Simulation summary

r²SCANh+SOC predicts that CsRbCaCl4 in I4mm has a computed energy band gap of 6.35 eV. HSE06 gives Be3Zn3S5Se in P3m1 (-1% biaxial strain in the (0001) plane) a computed energy band gap of 2.90 eV. PBEsol predicts that Hf2S in P-3m1 has a computed energy band gap of 0.00 eV. GAM predicts that In3AlAs2Sb2 in P3m1 (P = 4 GPa) has a computed energy band gap of 0.00 eV.